ZnGa8 in No. 139 by r²SCAN -> mean Bader charge (Zn) 0.09 e, mean Bader charge (Ga) -0.01 e
SrPdP2O7 in No. 74 by r²SCAN -> mean Bader charge (Sr) 1.74 e, mean Bader charge (Pd) 0.95 e, mean Bader charge (P) 3.86 e, mean Bader charge (O) -1.49 e